Simulation summary

Fe₀.₆₇Nb₀.₂B₀.₁₃ glass by r2SCAN (remark: a learned potential made the glass) -> vibrational specific heat (harmonic, T = 100 K) 0.221 J g⁻¹ K⁻¹, vibrational specific heat (harmonic, T = 150 K) 0.301 J g⁻¹ K⁻¹, vibrational specific heat (harmonic, T = 200 K) 0.345 J g⁻¹ K⁻¹, vibrational specific heat (harmonic, T = 250 K) 0.372 J g⁻¹ K⁻¹, vibrational specific heat (harmonic, T = 300 K) 0.389 J g⁻¹ K⁻¹, vibrational specific heat (harmonic, T = 400 K) 0.408 J g⁻¹ K⁻¹
silicon-carbon-nitrogen glass (49 at.% Si, 40 at.% C and 11 at.% N, ρ = 2.613 g/cm³) by r2SCAN+rVV10 (remark: a learned potential made the glass; the glass is under strong stress; this method failed its lab check; its conductivities tend to be low) -> Allen–Feldman thermal conductivity κ_AF at T = 100 K 0.518 W/m-K, Allen–Feldman thermal conductivity κ_AF at T = 150 K 0.813 W/m-K, Allen–Feldman thermal conductivity κ_AF at T = 200 K 1.02 W/m-K, Allen–Feldman thermal conductivity κ_AF at T = 250 K 1.17 W/m-K, Allen–Feldman thermal conductivity κ_AF at T = 400 K 1.40 W/m-K, Allen–Feldman thermal conductivity κ_AF at T = 500 K 1.47 W/m-K
Mo₀.₇₄Si₀.₂₆ glass by r2SCAN (remark: a learned potential made the glass; this method failed its lab check) -> thermal conductivity (electron + phonon) at 100 K 2.12 W/m-K, thermal conductivity (electron + phonon) at 150 K 3.02 W/m-K, thermal conductivity (electron + phonon) at 200 K 3.87 W/m-K, thermal conductivity (electron + phonon) at 250 K 4.71 W/m-K, thermal conductivity (electron + phonon) at 400 K 7.25 W/m-K, thermal conductivity (electron + phonon) at 500 K 8.98 W/m-K
amorphous Fe69Si17B14 by r2SCAN (remark: a learned potential made the glass; this method failed its lab check) -> phononic thermal conductivity k_ph at 300 K 0.89 W/m-K
Si₀.₇₇Zn₀.₂₃Ox glass by r2SCAN+rVV10 (remark: a learned potential made the glass; the cells have voids) -> vibrational specific heat (harmonic, T = 500 K) 0.852 J g⁻¹ K⁻¹, vibrational specific heat (harmonic, T = 600 K) 0.903 J g⁻¹ K⁻¹
Se₀.₈₈P₀.₁₂ glass by r2SCAN (remark: a learned potential made the glass) -> low-frequency dielectric constant 8.642
hafnium silicon oxide glass (Si/(Hf+Si) = 0.06) by r2SCAN with HSE06's shift (remark: a learned potential made the glass) -> calculated optical band gap (Tauc) 5.538 eV, refractive index at 633 nm 2.052
Ti₀.₇₄Nb₀.₂Bi₀.₀₆Ox glass by r2SCAN+rVV10 (remark: a learned potential made the glass) -> average Born effective charge of Bi 4.71 e, average Born effective charge of Nb 6.17 e, average Born effective charge of O -2.67 e, average Born effective charge of Ti 5.36 e